According to DFT-r2SCAN, trigonal Al₈Mg₃Y (P3m1, No. 156) has a compression modulus of 73 GPa.